First-principles data

Q: What does r²SCAN+SOC give for holes in CaBi6O4(PO4)4 (P-1)?
A: The Seebeck coefficient (1e+18 cm⁻³ doping, 300 K) is 716 μV K⁻¹, the Seebeck coefficient (1e+19 cm⁻³ doping, 300 K) is 518 μV K⁻¹, the Seebeck coefficient (1e+20 cm⁻³ doping, 300 K) is 319 μV K⁻¹ and the Seebeck coefficient (1e+21 cm⁻³ doping, 300 K) is 121 μV K⁻¹.